DFT results

β-Si3N4(0001) with 6.0 F and 6.0 NH per nm², etch step H(g) → H (on the site's own Si), with the surface's N-Si parted (the first reaction of H• near the Si-N back bond (to *NH) of (*N)2(*NH)SiF), 1.50 nm² cell; r2SCAN+rVV10 (remark: the saddle may be that of another motion; charges from the smooth valence density); AIM atomic charge of the reacting Si at the TS geometry 3.06 e; AIM atomic charge of the reacting H at the TS geometry -0.67 e
(101) surface of α-cristobalite SiO2 with 4.9 chlorine atoms per square nanometer, etch step (*O)2SiCl2 + HCl(g) → (*O)SiCl3 + *OH (HCl breaking the Si-O back bond; once the site has reacted with 1 HCl), 1.63 nm² cell; r2SCAN+rVV10 (remark: charges from the smooth valence density); AIM atomic charge of the reacting Si at the TS geometry 3.01 e; AIM atomic charge of the reacting O at the TS geometry -1.54 e; AIM atomic charge of the reacting Cl at the TS geometry -0.66 e; AIM atomic charge of the reacting H at the TS geometry 0.63 e